- TlAtF6 (space group Cmme, orthorhombic): G0W0 with spin-orbit coupling calculated energy band gap 4.69 eV
- Ag2HgSnSe4 (space group I-4, tetragonal): r2SCAN+rVV10 calculated energy band gap 0.00 eV
- Cs2CaCrF6 (space group I4/mmm, tetragonal): r2SCAN+U calculated energy band gap 2.56 eV
- HfFe5 (space group F-43m): PBE calculated energy band gap 0.00 eV
- Ti5ZnSb3 (space group P6_3/mcm, hexagonal): PBEsol calculated energy band gap 0.00 eV
- Ba2BiSbO6 (space group R-3, rhombohedral): PBE calculated energy band gap 1.81 eV
- melilite-type Ca2BeSi2O7: an optimally tuned hybrid calculated energy band gap 8.67 eV
- K2NaOsO6 (space group Fmm2, orthorhombic): r²SCAN calculated energy band gap 1.32 eV